Calculated properties

r2SCAN+rVV10 predicts that the reaction Si2H6(g) → Si2H5* + H* (dissociative adsorption) at neighbouring atoms of two dimers in one row (bare Ge and bare Ge) on adsorbate-free Ge(001)-(2×1) (2.56 nm² cell) has a zero-point vibrational energy (ZPVE) correction to the barrier height, measured from the adsorbed state of -0.07 eV, a ZPE contribution to the saddle-point energy relative to the separated reactants of -0.05 eV, a ZPE correction to the adsorption energy of the unreacted adsorbed state of 0.02 eV and a ΔZPE of reaction (separated reactants → product) of 0.01 eV. RPBE at r2SCAN's lattice gives the phosphorus–chlorine complex (P<sub>Te</sub>–Cl<sub>Te</sub>) in zinc-blende CdTe (F-43m) (charge 0, Cs symmetry, local vibrational mode: the 2nd highest of 4) a harmonic frequency calculated in the 64-atom host supercell with one k-point of 308 1/cm. HSE06 predicts that the calcium–carbon complex (Ca<sub>Ga</sub>–C<sub>O</sub>) in beta-Ga<sub>2</sub>O<sub>3</sub> (in its lowest form at each charge) (remark: the supercell may bias an open shell's anisotropy; not checked against measurements) has a biaxial strain coefficient of the formation energy, (001) plane, tensile strain positive, charge state q = 0 of -207 meV/% and a dE_f/dε (uniaxial stress ∥ [100], tensile ε > 0, q = 0) of -13 meV/%. r2SCAN gives the 11 O atoms (those within 4 Å of the defect) at an O vacancy (charge +2; the missing O was bonded to 3 Ga and 1 Zn; nearest metals Ga at 2.4 Å, Ga at 2.4 Å, Ga at 2.5 Å, Zn at 2.7 Å and Zn at 3.0 Å) in a-GaZnO (Ga:Zn = 2:1) (remark: not checked against measurements; a learned potential made the glass; includes a lasting rearrangement of the glass; without the cell's charged background, about 0.2 eV higher per unit of positive charge) an average initial-state O 1s core-level binding energy shift relative to the same atoms in the defect-free structure of 0.19 eV. ωB97M-V//ωB97X-D3(BJ) predicts that the gas-phase protonolysis MoO<sub>2</sub>I<sub>2</sub> + (CH<sub>3</sub>)<sub>3</sub>CNH<sub>2</sub> → MoO<sub>2</sub>((CH<sub>3</sub>)<sub>3</sub>CNH)I + HI (remark: this method missed its lab check on transition metals' reaction enthalpies) has an enthalpy of reaction at 298 K of 10.7 kJ/mol, a ΔG of reaction at 100 °C and 1 bar of 20.0 kJ/mol, a ΔG of reaction at 200 °C and 1 bar of 22.8 kJ/mol, a ΔG of reaction at 300 °C and 1 bar of 25.5 kJ/mol and a ΔG of reaction at 400 °C and 1 bar of 28.1 kJ/mol. ωB97X-D3(BJ) gives gaseous Sc(N(CH3)2)2(HCOO) a permanent electric dipole moment (μ) of 0.05 D. r2SCAN on HSE06 geometries predicts that silver on the silicon site in 4H-SiC (P6<sub>3</sub>mc) (4H polytype, charge 0, spin 3/2, on the hexagonal site of Si, about C3v symmetry, nucleus: C with 4 Si at 1.88 Å, 4.77 Å from the atom with the most spin, mean of 6 alike) (remark: in a test radical the isotropic part was over 25% off the all-electron value) has an isotropic ¹³C hyperfine coupling constant of 4.97 MHz and a b(¹³C) (where A∥ = a + 2b) of 1.28 MHz. r2SCAN gives a self-supporting film (orientation (10-11), thickness 0.43 nm) of hexagonal TaSi<sub>2</sub> (P6<sub>2</sub>22) (11 atomic layers, both faces Si-terminated and cut 0.67 Å above the next Si layer, 300 K, current along [1-210], by projection on atomic spheres) (remark: magnetic here, unlike the bulk, perhaps spuriously; functionals differ widely on its moments; very sensitive to the Fermi level) a fraction of the ballistic conductance carried by layer 1 from the top (Si) of 3.3 %, a fraction of the ballistic conductance carried by layer 2 from the top (Si) of 5.6 %, a fraction of the ballistic conductance carried by layer 3 from the top (Si) of 3.2 %, a fraction of the ballistic conductance carried by layer 4 from the top (Si) of 5.0 %, a fraction of the ballistic conductance carried by layer 5 from the top (Ta) of 19.1 % and a fraction of the ballistic conductance carried by layer 6 from the top (Ta) of 25.2 %. r2SCAN+rVV10 gives the reaction NH2(surface) + 1/2 F2(g) → F(surface) + 1/2 N2(g) + H2(g) on β-Si<sub>3</sub>N<sub>4</sub>(10-10) terminated by 4.5 NH<sub>2</sub> and 4.5 NH per nm², after substitution of 0.8 NH<sub>2</sub> per nm² by F (1.32 nm² cell) (remark: not checked against measurements) an average ΔE of reaction over the coverage range from zero to the present coverage of -2.98 eV. optB86b-vdW on r2SCAN geometries predicts that manganese in an interstitial position in cubic NiSi<sub>2</sub> (Fm-3m) (remark: not checked against measurements) has a solution energy of Mn relative to bulk Mn of 0.18 eV. ωB97M-V/SMD//B3LYP-D4 with no outer waters and a literature proton hydration energy predicts that the aqueous equilibrium [Pt(NH3)3(H2O)]²⁺ ⇌ [Pt(NH3)3(OH)]⁺ + H⁺ (remark: this method missed its lab check; the method's mean absolute error on like measurements is 4.1 log units) has an acidity constant pK_a at 25 °C of 3.1 and a ΔG°_rxn(25 °C) of 17.6 kJ/mol. r2SCAN with semicore states gives a Zn atom (bonded to 5 O at 2.05 to 2.19 Å) in a-InZnO (In:Zn = 1:5) (defect-free, quenched sample 4) (remark: such values missed their lab check; a learned potential made the glass) a QCC C_Q for Zn-67 of 9.7 MHz. HSE06 ΔSCF on r2SCAN+rVV10 geometries predicts that a Cl atom (in Cl2P; bonded to P) of reacted PCl3 (split into Cl2P (on Hf and O) and Cl (on Hf)) on hydroxylated monoclinic HfO<sub>2</sub>(-111) surface (2.3 terminal OH/nm², 2.3 bridging OH/nm²) (coverage 0.76 per nm²) (remark: not checked against measurements; other products may be lower) has a Cl 2p3/2 core-electron binding energy shift (ΔCEBE) relative to Cl bound to P in an isolated PCl<sub>3</sub> molecule of -2.04 eV. DD-r2SCAN predicts that the hafnium–gallium complex (Hf<sub>Al</sub>–Ga<sub>Al</sub>) in α-Al<sub>2</sub>O<sub>3</sub> (in its lowest form at each charge) (remark: not checked against measurements) has a lowest principal value of the force dipole tensor at defect charge q = -1, Fermi level at the top of the valence band (positive when it dilates the crystal) of 24.6 eV, a second-largest principal value of the elastic dipole tensor P<sub>ij</sub> at q = -1 with the Fermi level at the valence band edge (positive sign for expansion) of 43.5 eV and a largest eigenvalue of the defect force-dipole tensor at charge -1, with the Fermi level at the valence band edge (positive when the defect expands the lattice) of 43.5 eV. rev-vdW-DF2 gives a chemisorbed N atom on acac-modified Ru(0001) (ligand density 2.5 nm⁻²) (1.59 nm² cell, acac: acetylacetonate) a q<sub>Bader</sub>(ads) of -0.88 e, a change in work function due to adsorption of -0.10 eV and a highest-frequency harmonic mode of the adsorbate of 577 1/cm. PBEsol gives hexagonal Co (P6<sub>3</sub>/mmc) (under a constant hydrostatic pressure of 8 GPa, in tension along [0001], other stresses relaxed, stress and strain counted from the hydrostatic state) a lateral strain normal to both the tensile axis and [2-1-10] at 1% elongation of -0.2 %, a lateral strain normal to both the tensile axis and [2-1-10] at 2.5% elongation of -0.5 %, a lateral strain normal to both the tensile axis and [2-1-10] at 5% elongation of -1.0 %, a lateral strain normal to both the tensile axis and [2-1-10] at 7.5% elongation of -1.4 % and a lateral strain normal to both the tensile axis and [2-1-10] at 10% elongation of -1.7 %. HSE06 gives the vacancy–beryllium complex (V<sub>N</sub>–Be<sub>Al</sub>) in wurtzite AlN (in its lowest form at each charge) (remark: not checked against measurements) a relaxation volume in charge state +2 with the Fermi level at the valence band maximum of 3.2 Å^3, a relaxation volume ΔV<sub>rel</sub> of the +2 charge state, Fermi energy at the conduction band edge of 17.2 Å^3, a ∂E^f/∂ε<sub>biax</sub>, (001) plane, tensile ε > 0, q = +2, E<sub>F</sub> = VBM of 76 meV/%, a dE_f/dε for uniaxial stress ∥ [100] (ε > 0 in tension, q = +2, E<sub>F</sub> = E<sub>VBM</sub>, min. over orientations) of 16 meV/% and a maximum strain derivative of the defect formation energy over orientations, uniaxial tension along [100], charge state +2, Fermi level at the VBM of 50 meV/%. r2SCAN predicts that Sb-site-doped AlSb (F-43m) with 2.7×10²⁰ C atoms per cm³ (1.56% of that sublattice) (periodic array of neutral dopants, at the undoped r2SCAN+rVV10 lattice, no spin-orbit coupling) (remark: the same calculation in HSE06 missed its lab check) has a theoretical doped-minus-undoped band gap difference using the host-like band edges of -0.037 eV. r2SCAN+rVV10 gives the etch step (*O)3Si(CH3) + HF(g) + HF(g) → (*O)2SiF(CH3) + *OH + HF(g) (HF breaking the Si-O back bond, with a second HF as the proton's relay) on low-cristobalite SiO<sub>2</sub>(101) with 4.9 Si–CH<sub>3</sub> per square nanometre (1.63 nm² cell) (remark: the saddle covers only a later part of the step; so low a frequency is only rough) a lower bound on the imaginary frequency of the transition state of 100 1/cm. ωB97X-D3(BJ) gives the transition state of the gas-phase reaction Ru(C2H5)Cp(CO)2 + Si(OH)(OSiH3)3 → Ru(OSi(OSiH3)3)Cp(CO)2 + C2H6 (singlet path, step 2 of 2; second reactant: a molecular model of a lone silanol; surface modeled: silica) a r_H–C (bond formed during the reaction) of 1.12 Å and a hydrogen-carbon bond order from Mayer analysis for the bond that the reaction forms of 0.81. r2SCAN ΔSCF on r2SCAN+rVV10 geometries predicts that an O atom (in C6H15O3Ti; bonded to C and Ti; one of 2 alike) of the adsorbed product of the step O-Ti(OiPr)3* + H2O → O-Ti(OH)(OiPr)2* + iPrOH (earlier: Ti(OiPr)4 binds at O-H and loses OiPr as iPrOH) on OH-terminated amorphous Ta<sub>2</sub>O<sub>5</sub> (4.7 OH nm⁻²) (coverage 0.79 per nm²) (remark: its lab check passed, but had no case like this; one small patch, and a learned potential made the glass; the surface is metastable, as it has a lower form; the product may have lower forms) has an O 1s BE (vs. E<sub>vac</sub> of the adsorbate-free surface, one-point calibration to experiment) of 535.54 eV, a ΔE<sub>B</sub>(O 1s) relative to the substrate line of 0.31 eV, an initial-state part of BE(O 1s) − BE(substrate O 1s) of -0.18 eV and an O 1s final-state shift vs. the substrate line of 0.49 eV. r2SCAN predicts that O interstitial near the amorphous Al<sub>2</sub>O<sub>3</sub>/amorphous InGaZn<sub>4</sub>O<sub>7</sub> interface (4.3 Å into the amorphous InGaZn4O7 from interface 1, bonded to 1 Ga + 1 In + 2 Zn at charge 0, bonded to 2 Al + 1 In + 1 Zn at charge -2, Fermi level at the VBM of amorphous InGaZn4O7, against O2 molecules) (remark: one site in one model; includes a wider rearrangement of the stack; not converged with the cell's size; its depth differs with its charge; not checked against measurements) has a defect formation energy in charge state -2 of 2.16 eV. TASK on r2SCAN geometries gives heavily bromine-doped SnO<sub>2</sub> (P42/mnm) with 1.04% oxygen-site substitution (5.7×10²⁰ cm⁻³) (periodic array of neutral dopants, at the undoped r2SCAN lattice, site symmetry mm2, no spin-orbit coupling) (remark: not checked against measurements; another form is close in energy, and other methods may prefer it) an electron Fermi energy referenced to the conduction band edge of 0.818 eV. RPBE//rev-vdW-DF2 gives HCOOH(ads) → HCOO(ads) + H(ads) on Mo(321) at a Br precoverage of 6.3 nm⁻² (1.11 nm² cell) (remark: any barrier to entering the layer is left out) a transition-state energy relative to the gas-phase reactant of 0.45 eV.